{"compound": "near-interface O vacancy with added NH, for a-HfO2 on a-In2O3", "system": "distance from interface 1 into the amorphous HfO2: 0.0 Å", "method": "HSE06 hybrid DFT", "remark": "one site in one model; shallow levels aren't counted; the passivant doesn't stay bonded at the defect; the defect moves or rebonds away from this site; includes a wider rearrangement of the stack; a more oxidized form may be more stable; its depth differs with its charge", "stable charge state at the a-In2O3 VBM [e]": 6}